Calculated properties

hybrid DFT (HSE06) gives the yttrium-germanium pair (Y(Zr)–Ge(Zr)) in monoclinic ZrO2 [P2_1/c] (charge 0, spin 1/2, about C1 symmetry, nucleus: Zr with 7 O at 2.02 to 2.36 Å, 2.12 Å from the atom with the most spin) (remark: a lower, rearranged state exists; the isotropic part is numerically unsure by about 3 MHz; the isotropic part lacks core polarization) a ⁹¹Zr hyperfine interaction tensor eigenvalue closest to zero of 13.1 MHz, an intermediate-magnitude principal value of the ⁹¹Zr hyperfine tensor of 15.4 MHz and a ⁹¹Zr hyperfine interaction tensor eigenvalue of greatest magnitude of 16.2 MHz.